First-principles data

Q: What does HSE06 hybrid DFT give for a C-on-O substitution in α-alumina (remark: the carriers may be the host's own; a charge may not be stable; the host's gap may be too narrow)?
A: The charge-state transition level (+4/+5) referenced to the VBM is 0.70 eV and the charge-state transition level (+4/+5) under the CBM is 7.42 eV.

Task: estimate the r2SCAN meta-GGA result for a pair made of an Au substitutional and Li at an interstitial site in silicon (ground-state structure at each charge state q) (remark: the spin is unsure).
Answer: charge-state transition level (0/+1) referenced to the VBM 0.11 eV, dε(+1/0)/dP, referenced to the VBM -5 meV/GPa and pressure dependence of the (+1/0) level depth below EC, d(EC − ET)/dP -13 meV/GPa

Q: What does r2SCAN meta-GGA give for Sr on Zr's site in monoclinic ZrO2 in P21/c (net spin 0 μB at charge 0 and 1 μB at charge -1, in a metastable form at charge -1) (remark: one charge is never the lowest (negative U); this method missed its lab check)?
A: The acceptor ionization energy (-1/0) is 0.74 eV and the charge-state transition level (-1/0) under the CBM is 3.41 eV.

Task: estimate the DD-r2SCAN result for C on O's site in HfO2 in Pca21 (on the O site with 4 Hf neighbours at a mean 2.18 Å, net spin 0 μB at charge +4 and 1 μB at charge +3, in a metastable form at charge +4) (remark: it has rearranged away from the named sites).
Answer: charge-state transition level (+3/+4) referenced to the VBM 2.73 eV and charge-state transition level (+3/+4) under the CBM 4.14 eV

Task: estimate the G₀W₀@r2SCAN + r2SCAN relaxation energies result for Pt at an interstitial site in argutite (germanium dioxide) (remark: a lower state may be missing; spin-orbit coupling matters here, and is left out; less sure for a partly filled d or f shell; an unsure finite-size correction; a charge may not be stable; the host's gap may be too narrow; not converged with the cell's size; not checked against measurements).
Answer: charge-state transition level (+3/+4) referenced to the VBM 1.64 eV and charge-state transition level (+2/+3) referenced to the VBM 1.63 eV

Q: What does dielectric-dependent range-separated hybrid r2SCAN give for Ru interstitial inside the layer of free-standing monolayer 2H-WS2 (remark: the same atoms are lower as another defect; its charges may be different centres; such values missed their lab check)?
A: The charge-state transition level (0/+1) referenced to the VBM is 0.80 eV, the donor ionization energy (0/+1) is 2.12 eV and the ε(+1/0) − E_vac is -5.63 eV.

Q: What does r2SCAN meta-GGA give for an interstitial Mn atom in amorphous hydrogenated silicon nitride, a-SiN:H, containing 20 at.% H (lowest-energy site per supercell, averaged over supercells) (remark: not checked against measurements; the glass is a bond-switching model; the guest binds to a flaw of the glass in some cells; inside a band)?
A: The charge-state transition level (+2/+3) referenced to the VBM is -0.54 eV.

Task: estimate the HSE06 hybrid DFT result for a pair made of a La-on-Zr substitution and an Y-on-Zr substitution in tetragonal zirconium silicate in I4_1/amd (ground-state structure at each charge state q) (remark: not checked against measurements).
Answer: charge-state transition level (0/+1) referenced to the VBM 0.25 eV, dε(+1/0)/dP, referenced to the VBM -3 meV/GPa and pressure dependence of the (+1/0) level depth below EC, d(EC − ET)/dP 30 meV/GPa

Task: estimate the HISS result for a pair made of a N-on-C substitution and an O-on-C substitution in 4H-silicon carbide (C h site and C k site, spin polarization 1 μB at q=0, 0 μB at q=-1, metastable atomic arrangement at q=0) (remark: one charge is never the lowest (negative U); it has rearranged away from the named sites; this method missed its lab check).
Answer: acceptor ionization energy (-1/0) 3.04 eV and charge-state transition level (-1/0) under the CBM 0.64 eV

Q: What does DD-RSH-CAM give for a Ru-on-Al substitution in luzonite-type Ga0.75Al0.25As (chemically ordered alloy) (remark: less sure for a partly filled d or f shell)?
A: The charge-state transition level (0/+1) referenced to the VBM is 0.74 eV, the donor ionization energy (0/+1) is 1.15 eV, the acceptor ionization energy (-1/0) is 1.15 eV, the charge-state transition level (-1/0) under the CBM is 0.74 eV, the charge-state transition level (-2/-1) referenced to the VBM is 1.55 eV and the charge-state transition level (-2/-1) under the CBM is 0.35 eV.

Q: What does r2SCAN meta-GGA give for a pair made of an Al-on-Si substitution and a N vacancy in β-silicon nitride in P6_3/m (3-coordinate N site, mean N–Si bond length 1.74 Å, spin-only moments 1 μB (charge -1) and 0 μB (charge -2)) (remark: the pair isn't bound at some charges; this method missed its lab check)?
A: The charge-state transition level (-2/-1) referenced to the VBM is 3.36 eV and the charge-state transition level (-2/-1) under the CBM is 1.63 eV.

Q: What does r2SCAN with HSE06 band edges give for B on O's site in wurtzite ZnO in P63mc (remark: an unsure finite-size correction; the host's gap may be too narrow; the carriers probably lie mostly on the host's atoms)?
A: The charge-state transition level (+3/+5) referenced to the VBM is 0.52 eV and the charge-state transition level (+3/+5) under the CBM is 2.02 eV.

Task: estimate the HSE06 hybrid DFT result for a Si-on-La substitution in hexagonal lanthanum oxide in P-3m1 (net spin moment: 0 μB for charge +1, 1 μB for charge 0) (remark: one charge is never the lowest (negative U); depends on the cell's size).
Answer: charge-state transition level (0/+1) referenced to the VBM 4.74 eV and donor ionization energy (0/+1) 0.50 eV

Q: What does HISS give for a Li substitutional in diamond (carbon) (net spin moment: 3 μB for charge 0, 2 μB for charge -1) (remark: the spin is unsure; this method missed its lab check)?
A: The acceptor ionization energy (-1/0) is 2.77 eV and the charge-state transition level (-1/0) under the CBM is 3.25 eV.

Q: What does DD-RSH-CAM give for Ta at an interstitial site in tetragonal ordered In0.5Al0.5P in P-4m2 (remark: a lower state may be missing; spin-orbit coupling matters here, and is left out; less sure for a partly filled d or f shell; a charge may not be stable; this method missed its lab check)?
A: The acceptor ionization energy (-1/0) is 2.27 eV and the charge-state transition level (-1/0) under the CBM is 0.10 eV.

Q: What does rev-vdW-DF2 give for monolayer puckered SnSe (free-standing) containing Al_Sn (remark: such values missed their lab check)?
A: The charge-state transition level (0/+1) referenced to the VBM is 0.78 eV, the donor ionization energy (0/+1) is 0.23 eV and the ε(+1/0) − E_vac is -3.75 eV.

Q: What does HSE06 hybrid DFT give for vanadium (V, which isn't a vacancy) on Al's site in ScAl7N8 in Cm (an ordered alloy, on the 2a site with 4 N neighbours at a mean 1.91 Å) (remark: less sure for a partly filled d or f shell; a charge may not be stable; the host's gap may be too narrow; this method missed its lab check)?
A: The charge-state transition level (-2/-1) referenced to the VBM is 5.16 eV and the charge-state transition level (-2/-1) under the CBM is 0.18 eV.

Q: What does r2SCAN meta-GGA give for a Cl-on-Te substitution in zinc telluride (net spin moment: 1 μB for charge 0, 0 μB for charge -1) (remark: one charge is never the lowest (negative U); this method missed its lab check)?
A: The acceptor ionization energy (-1/0) is 0.93 eV and the charge-state transition level (-1/0) under the CBM is 0.87 eV.

Task: estimate the HSE06 hybrid DFT result for F at an interstitial site in quartz (silica) in P3_221 (total magnetization (μB): 0 for q = +1, 1 for q = 0, metastable minimum for q = +1) (remark: the same atoms are lower as another defect).
Answer: charge-state transition level (0/+1) referenced to the VBM 0.72 eV and donor ionization energy (0/+1) 7.10 eV

Task: estimate the r2SCAN with HSE06 band edges + a polaron self-interaction correction result for a K-on-Si substitution in hafnon (hafnium silicate) (remark: a charge may not be stable; the host's gap may be too narrow; the carriers probably lie mostly on the host's atoms).
Answer: charge-state transition level (-3/-2) referenced to the VBM 3.46 eV and charge-state transition level (-3/-2) under the CBM 3.78 eV

Task: estimate the DD-r2SCAN result for a pair made of a B-on-Al substitution and an Y-on-Al substitution in aluminum nitride (ground-state structure at each charge state q) (remark: not checked against measurements).
Answer: charge-state transition level (0/+1) referenced to the VBM 1.44 eV, dε(+1/0)/dP, referenced to the VBM -16 meV/GPa and pressure dependence of the (+1/0) level depth below EC, d(EC − ET)/dP 60 meV/GPa

Q: What does HSE06 on r2SCAN geometries give for an extra Ni atom in amorphous Ta3N5 (mean over cells' lowest sites) (remark: not checked against measurements; a learned potential made the glass)?
A: The charge-state transition level (+2/+3) referenced to the VBM is 0.60 eV and the charge-state transition level (+1/+2) referenced to the VBM is 1.78 eV.

Task: estimate the G₀W₀@r2SCAN + r2SCAN relaxation energies result for Ta on C's site in Si2CN4 in Aea2 (remark: spin-orbit coupling matters here, and is left out; less sure for a partly filled d or f shell; the carriers may be the host's own; a charge may not be stable; the host's gap may be too narrow; not converged with the cell's size; not checked against measurements).
Answer: charge-state transition level (-2/-1) referenced to the VBM 5.18 eV

Task: estimate the r2SCAN meta-GGA result for amorphous Ga2O3 with one added Ir atom (lowest-energy site per supercell, averaged over supercells) (remark: not checked against measurements; a learned potential made the glass).
Answer: charge-state transition level (+1/+3) referenced to the VBM 1.54 eV

Q: What does r2SCAN with HSE06 band edges give for an Ir-on-Be substitution in wurtzite beryllium oxide in P6_3mc (remark: spin-orbit coupling matters here, and is left out; less sure for a partly filled d or f shell; an unsure finite-size correction; the host's gap may be too narrow)?
A: The charge-state transition level (+2/+3) referenced to the VBM is 1.06 eV, the charge-state transition level (+2/+3) under the CBM is 8.50 eV, the charge-state transition level (+1/+2) referenced to the VBM is 2.35 eV, the charge-state transition level (+1/+2) under the CBM is 7.21 eV, the charge-state transition level (-3/-2) referenced to the VBM is 7.43 eV and the charge-state transition level (-3/-2) under the CBM is 2.13 eV.

Task: estimate the HSE06 hybrid DFT result for a C-on-Se substitution in cubic ordered Mg0.125Zn0.875Se in F-43m (ordered alloy, 16e site, 3 Zn + 1 Mg neighbours at a mean 2.47 Å) (remark: a charge may not be stable; the host's gap may be too narrow).
Answer: charge-state transition level (+1/+2) referenced to the VBM 0.18 eV, charge-state transition level (+1/+2) under the CBM 2.31 eV, charge-state transition level (0/+1) referenced to the VBM 0.46 eV, donor ionization energy (0/+1) 2.04 eV, acceptor ionization energy (-1/0) 0.57 eV and charge-state transition level (-1/0) under the CBM 1.92 eV

Task: estimate the PBEsol on r2SCAN geometries result for an extra Mo atom in amorphous sp²-bonded BN (mean over cells' lowest sites) (remark: not checked against measurements; the glass is a bond-switching model; this method may prefer other sites; the guest binds to a flaw of the glass in some cells; inside a band).
Answer: charge-state transition level (+2/+3) referenced to the VBM -1.20 eV

Task: estimate the DD-RSH-CAM result for an Ir-on-Al substitution in aluminum antimonide (remark: spin-orbit coupling matters here, and is left out; less sure for a partly filled d or f shell; a charge may not be stable).
Answer: charge-state transition level (+1/+2) referenced to the VBM 0.03 eV and charge-state transition level (+1/+2) under the CBM 1.76 eV

Q: What does HSE06 hybrid DFT give for a Zr-on-Mg substitution in cubic ordered Mg0.75Cd0.25Te in P-43m (chemically ordered alloy) (remark: spin-orbit coupling matters here, and is left out; less sure for a partly filled d or f shell; the host's gap may be too narrow)?
A: The charge-state transition level (+1/+2) referenced to the VBM is 1.05 eV, the charge-state transition level (+1/+2) under the CBM is 1.70 eV, the charge-state transition level (0/+1) referenced to the VBM is 1.94 eV and the donor ionization energy (0/+1) is 0.81 eV.

Task: estimate the r2SCAN meta-GGA result for amorphous La2Si2O7 with one added Rh atom (lowest-energy site per supercell, averaged over supercells) (remark: not checked against measurements; a learned potential made the glass).
Answer: charge-state transition level (+2/+3) referenced to the VBM 1.28 eV, charge-state transition level (+1/+2) referenced to the VBM 1.76 eV, charge-state transition level (0/+1) referenced to the VBM 2.82 eV and acceptor ionization energy (-1/0) 3.14 eV

Task: estimate the r2SCAN with HSE06 band edges + a polaron self-interaction correction result for a Pt-on-Al substitution in cubic ordered In0.25Al0.75As in P-43m (chemically ordered alloy) (remark: spin-orbit coupling matters here, and is left out; may be too deep; less sure for a partly filled d or f shell; a charge may not be stable).
Answer: acceptor ionization energy (-1/0) 1.09 eV and charge-state transition level (-1/0) under the CBM 1.06 eV

Q: What does rev-vdW-DF2 give for Ca-for-Mo substitution in a freestanding 2H-phase MoS2 monolayer (remark: such values missed their lab check)?
A: The charge-state transition level (0/+1) referenced to the VBM is -0.10 eV, the donor ionization energy (0/+1) is 1.83 eV, the ε(+1/0) − E_vac is -6.26 eV, the acceptor ionization energy (-1/0) is 0.81 eV, the charge-state transition level (-1/0) under the CBM is 0.92 eV and the ε(0/-1) − E_vac is -5.35 eV.